DFT results

According to HISS, Bi2ZnLa6 (P-62m) has a density of states N(E) averaged over approximately EF ± 0.2 eV of 1.099 states/eV per atom.
At the r2SCAN level, Mg2Hf2Ti (I4/mmm) shows a density of states N(E) averaged over approximately EF ± 0.2 eV of 0.647 states/eV per atom.
According to r2SCAN, a (010)-oriented surface of CuAg5 (Amm2) (8.4 Å film) has a density of states N(E) averaged over approximately EF ± 0.2 eV of 0.306 states/eV per atom.
At the r2SCAN level, a (10-11) film of Mg2LaAs2 (about 10 Å thick (on the ordered crystal's own axes), with Bi for the outermost As) shows a density of states N(E) averaged over approximately EF ± 0.2 eV of 0.488 states/eV per atom.
At the PBEsol level, a (10-10)-oriented surface of YMg5 (R32) (8.0 Å film) shows a density of states N(E) averaged over approximately EF ± 0.2 eV of 0.790 states/eV per atom.
At the TASK level, CrWB (Immm) shows a density of states N(E) averaged over approximately EF ± 0.2 eV of 0.452 states/eV per atom.
According to HSE06, a film with its surfaces parallel to the (10-10) planes of Zr8NO2 (about 12 Å thick (on the ordered crystal's own axes), with C for the outermost O) has a density of states N(E) averaged over approximately EF ± 0.2 eV of 0.457 states/eV per atom.
According to r2SCAN, a (10-10)-oriented surface of ScCaSe2 (R-3m) (5.7 Å film) has a density of states N(E) averaged over approximately EF ± 0.2 eV of 0.832 states/eV per atom.
According to optB86b-vdW, a (001) film of NiAu (about 14 Å thick, with Cu for the outermost Au) has a density of states N(E) averaged over approximately EF ± 0.2 eV of 0.955 states/eV per atom, a spin polarisation near the Fermi level of -51.78 % and a largest local spin magnetic moment μ_spin of 0.408 μB.
According to LDA, a (11-20)-oriented surface of Cu3Ni (P-6m2) (5.0 Å film) has a density of states N(E) averaged over approximately EF ± 0.2 eV of 0.752 states/eV per atom, a spin polarisation near the Fermi level of -39.89 % and a largest local spin magnetic moment μ_spin of 0.384 μB.
According to r2SCAN, a film with its surfaces parallel to the (110) planes of GaMg4Ba5 (about 9 Å thick ({110} on the underlying cubic axes)) has a density of states N(E) averaged over approximately EF ± 0.2 eV of 0.998 states/eV per atom.
According to HSE06, a (110)-oriented surface of Zn4AuCa5 (P4/mmm) (7.6 Å film) has a density of states N(E) averaged over approximately EF ± 0.2 eV of 0.605 states/eV per atom.
At the vdW-DF3-opt2 level, a (110)-oriented surface of InPd2Zr (P4/mmm) (4.8 Å film) shows a density of states N(E) averaged over approximately EF ± 0.2 eV of 0.901 states/eV per atom.
According to optB88-vdW, NiLaGeN (P4/nmm) has a density of states N(E) averaged over approximately EF ± 0.2 eV of 0.504 states/eV per atom.
According to PBEsol, a (110)-oriented surface of GaRhSb (F-43m) (10.8 Å film) has a density of states N(E) averaged over approximately EF ± 0.2 eV of 0.481 states/eV per atom.
According to r2SCAN, a (11-20)-oriented surface of WHfN (P3m1) (6.2 Å film) has a density of states N(E) averaged over approximately EF ± 0.2 eV of 0.459 states/eV per atom.
According to PBEsol, a (001) film of CaNiIn2 (about 8 Å thick, with Al for the outermost In) (remark: doubtful) has a density of states N(E) averaged over approximately EF ± 0.2 eV of 0.578 states/eV per atom.
According to rVV10, a (010)-oriented surface of CoUGe (Pnma) (6.5 Å film) has a density of states N(E) averaged over approximately EF ± 0.2 eV of 1.381 states/eV per atom, a spin polarisation near the Fermi level of 55.22 % and a largest local spin magnetic moment μ_spin of 1.101 μB.
At the PBEsol level, the (100) surface of Sc2Cu2Zn (P4/mbm) (10.5 Å film) shows a density of states N(E) averaged over approximately EF ± 0.2 eV of 0.850 states/eV per atom.
According to WC, the (100) surface of CaRu2As2 (I4/mmm) (4.2 Å film) has a density of states N(E) averaged over approximately EF ± 0.2 eV of 1.072 states/eV per atom.
According to LDA, a (110)-oriented surface of PbCa (P4/mmm) (12.6 Å film) (remark: doubtful) has a density of states N(E) averaged over approximately EF ± 0.2 eV of 0.646 states/eV per atom.
At the HSE06 level, W6Mo (Fmmm) shows a density of states N(E) averaged over approximately EF ± 0.2 eV of 0.319 states/eV per atom.
According to r2SCAN+rVV10, a (100)-oriented surface of Pt3Co (I4/mmm) (7.6 Å film) has a density of states N(E) averaged over approximately EF ± 0.2 eV of 0.915 states/eV per atom, a spin polarisation near the Fermi level of -34.71 % and a largest local spin magnetic moment μ_spin of 2.319 μB.
At the BEEF-vdW level, the (100) surface of Sc3SnO (P4/mbm) (12.3 Å film) shows a density of states N(E) averaged over approximately EF ± 0.2 eV of 1.077 states/eV per atom.
At the HSE06 level, a (110)-oriented surface of L21 GaCu2Sc (4.3 Å film) shows a density of states N(E) averaged over approximately EF ± 0.2 eV of 0.319 states/eV per atom.
According to EV93, SnNb5 (Cmmm) has a density of states N(E) averaged over approximately EF ± 0.2 eV of 0.874 states/eV per atom.
According to LDA, a (010)-oriented surface of ordered Sb2Se1.5Te1.5 (Immm) (9.1 Å film) has a density of states N(E) averaged over approximately EF ± 0.2 eV of 0.484 states/eV per atom.
At the HSE06 level, a film with its surfaces parallel to the (100) planes of GaSb (gallium(III) antimonide) (about 14 Å thick, with P for the outermost Sb) shows a density of states N(E) averaged over approximately EF ± 0.2 eV of 0.356 states/eV per atom.
According to HSE06, the (11-20) surface of YNi4GaAl2 (R-3m) (8.0 Å film) has a density of states N(E) averaged over approximately EF ± 0.2 eV of 0.403 states/eV per atom.
According to r2SCAN, a (10-10)-oriented surface of Cu4BaAs2 (R-3m) (3.6 Å film) has a density of states N(E) averaged over approximately EF ± 0.2 eV of 0.336 states/eV per atom.
At the HSE06 level, Al4Ni4CoTi (Cm) shows a density of states N(E) averaged over approximately EF ± 0.2 eV of 0.287 states/eV per atom.
According to HSEsol, a (10-10)-oriented surface of GaZnNi2Sc4 (R-3m) (5.3 Å film) has a density of states N(E) averaged over approximately EF ± 0.2 eV of 0.645 states/eV per atom.